Calculated properties

transition-state theory on rev-vdW-DF2//r2SCAN+rVV10 run on (101) surface of α-cristobalite SiO2 with 4.9 Q³ silanols per nm², reaction O-WF5* + iPrOH → O-WF4(OiPr)* + HF (co-reactant's ligand exchange; following O-H* + WF6 → O-WF5* + HF; the grafted W is bonded to one O of the surface), lateral cell size 1.63 nm² (remark: r2SCAN+rVV10 missed its lab check on barriers) finished: log10 of the first-order rate constant in s⁻¹ for barrier crossing from the adsorbed state at 300 °C = 4.1, log10 of the first-order rate constant in s⁻¹ for barrier crossing from the adsorbed state at 400 °C = 5.3
r2SCAN+rVV10 run on otherwise clean AlN(10-10), reaction NH2* + H* → NH* + H2(g) (elimination from an adsorbed fragment; the group's H leaves with the other site's H) at two bonded surface atoms (Al-NH2 and N-H), 1.23 nm² cell (remark: not checked against measurements; a structure isn't fully relaxed; other bonds change too; the path's product lies well above the lowest; the surface rearranged as it relaxed) finished: reverse activation barrier measured from the adsorbed final state = 1.03 eV
HSE06 hybrid DFT run on Si dangling bond (backed by two Si and one Ge) with added H near the interface of SiO2 on Si0.5Ge0.5(001) strained to Si, distance from interface 2 into the Si0.5Ge0.5: 0.8 Å (remark: one site in one model; a lower structure may be missing; this method missed its lab check) finished: H binding energy at fixed charge state q = 0 (free-atom reference, positive = bound) = 3.37 eV, binding energy with respect to free atomic hydrogen (positive if favorable) for a Fermi level at the Si0.5Ge0.5 valence band edge = 3.37 eV, H binding energy Eb (free-atom reference, positive if bound, EF at Si0.5Ge0.5 midgap) = 3.37 eV, binding energy with respect to free atomic hydrogen for a Fermi level at the Si0.5Ge0.5 conduction-band edge (positive means favourable) = 3.05 eV
binary-encounter-Bethe (BEB) theory on G0W0 levels//ωB97X-D3(BJ) run on gaseous MgCp(NEt2), name: (cyclopentadienyl)(diethylamido)magnesium (remark: not checked against measurements) finished: Maxwellian electron-impact ionization rate coefficient at Te = 2 eV = 1.4e-15 m³/s, Maxwellian electron-impact ionization rate coefficient at Te = 3 eV = 8.7e-15 m³/s, Maxwellian electron-impact ionization rate coefficient at Te = 5 eV = 4.8e-14 m³/s, Maxwellian electron-impact ionization rate coefficient at Te = 10 eV = 2.2e-13 m³/s
RPBE run on NTa (space group P-62m), ε phase, (11-20)[0001] shear, other stress components relaxed (remark: not checked against measurements) finished: engineering shear strain γ at the ideal shear strength = 17.5 %
rev-vdW-DF2 run on RuF5 adsorbed on Ru(0001) precovered with 9.8 O per nm², 1.02 nm² cell (remark: this method missed its lab check on clean surfaces; it binds differently on the clean surface) finished: change in adsorption energy relative to the clean surface (positive = weaker binding) = 2.30 eV
HSE06 hybrid DFT run on N vacancy in the near-interface region of SiO2 on polar-face GaN, interface 1 (SiO2 on Ga-polar GaN(0001)), 1.3 Å into the GaN (remark: one site in one model; a metastable level; the defect moves or rebonds away from this site; includes a wider rearrangement of the stack; an unsure charge correction; this method missed its lab check) finished: (+3/+2) charge transition level above the VBM of GaN = 2.35 eV, (+2/+1) charge transition level above the VBM of GaN = 1.85 eV
r2SCAN+rVV10 run on amorphous Hf2Si2O5N2, reaction Si-N + HCl → Si-Cl + H-N of one molecule with one Si-N bond, at one 1.75 Å bond picked for a low transition state, with the attacked Si bonded to 2 O and 2 N, and the leaving N to 3 Si at angles of 110° and 120° to the bond, in the product (remark: a learned potential made the glass; other bonds change too; the attacked bond doesn't fully break) finished: QTAIM charge of the attacked Si center = 3.08 e, leaving N Bader charge = -2.00 e, partial charge (Bader) on the molecule's Cl = -0.70 e, QTAIM charge of the transferred H atom = 0.48 e
one-shot HSE06 on r2SCAN+rVV10 orbitals and geometries run on freestanding HfO2 membrane with (011) faces and 8 cation layers, derived from the polar oIII polymorph (Pca2_1), bulk P along [001], H2O surface density of 2 per 37 Å² on each of the two faces (remark: the same calculation in r2SCAN+rVV10 missed its lab check; includes the effect of the field from its faces' net charge; the bare film is only metastable) finished: E_ads per H2O on the clean slab (negative if exothermic) = -1.563 eV
r2SCAN meta-GGA run on amorphous In-Ga-Zn-O (In:Ga:Zn = 3:1:1), 14 Ga atoms, no defects, quench #8 (remark: not checked against measurements; a learned potential made the glass) finished: rms deviation of per-atom initial-state Ga 1s shifts from their mean = 0.21 eV, minimum initial-state Ga 1s binding energy shift relative to the mean = -0.38 eV, maximum initial-state Ga 1s binding-energy shift relative to the mean over these atoms = 0.40 eV
r2SCAN on r2SCAN+rVV10 geometries run on bare Ge(100), with buckled dimers (p(2×2)), surface Ge atom (bonded to 4 Ge, and to Al of the adsorbate; 1.8 Å below the adsorbate-free surface's top heavy atom) beside the adsorbed product of the step AlMe2(OiPr) → AlMe(OiPr)* + Me*, coverage 0.78 per nm² (remark: the product may have lower forms) finished: ground-state QTAIM charge of Ge = -0.36 e, Bader charge of Ge with the core hole (hole charge included) = -0.64 e
r2SCAN-D4/SMD//B3LYP-D4 with no outer waters run on uptake of one C5H2F6O2 molecule by [Zr(OH)4(H2O)2](aq) to produce [Zr(C5HF6O2)(OH)3(H2O)](aq) with loss of 2 H2O, ligand, in any protonation state: hexafluoroacetylacetonate (remark: not checked against measurements, and ωB97M-V/SMD's mean absolute error on binding constants is 9.3 log units) finished: logarithm of the equilibrium constant (log_10 K) at 25 °C = 10.8
rev-vdW-DF2 run on breakdown of CHC(C)O already adsorbed on iridium (100) into CCO* and CH* (remark: this method missed its lab check) finished: energy barrier for the surface reaction from the adsorbed initial state = 0.78 eV
PBEsol ΔSCF on r2SCAN+rVV10 geometries run on bare (010)-oriented β-Ga2O3 surface, N atom (bonded to 2 H and C, and to Ga of the surface; donating an H bond to O) of intact adsorbed aniline, areal coverage of 0.73 per square nanometer (remark: not checked against measurements; the surface is metastable, as it has a lower form) finished: ΔBE(N 1s) vs. N bonded to 2 H and C in C6H5NH2(g) = 0.83 eV
rev-vdW-DF2 run on bare (100) surface of TiN, ordered monolayer of the alcohol C10H5F17O (R-OH → RO* + ½ H2, R = 1H,1H,2H,2H-perfluorodecyl), Γ = 2.8 molecules nm⁻², 1/cell (remark: not checked against measurements) finished: reaction energy per molecule relative to the uncoated surface and gas-phase molecules (negative = favorable) = -1.85 eV, reaction energy per unit area relative to the uncoated surface and gas-phase molecules (negative = favorable) = -5.2 eV/nm², work function of the bare surface = 3.20 eV
harmonic transition-state theory on optB88-vdW//rev-vdW-DF2 run on the reaction H2O* + I* → HI* + OH* on Mo(110) precovered with 6.2 I per nm², 1.12 nm² cell (remark: the same calculation in rev-vdW-DF2 missed its lab check on clean surfaces' barriers; the path may rise further; only an estimate, as no saddle converged) finished: log10 k_fwd (s⁻¹ per site, unit coverages) at 200 °C = 1.3, log10 k_fwd (s⁻¹ per site, unit coverages) at 300 °C = 3.1, log10 k_fwd (s⁻¹ per site, unit coverages) at 400 °C = 4.4, log10 of the site-normalized backward rate constant in s⁻¹ at unit coverages, 300 °C = 10.9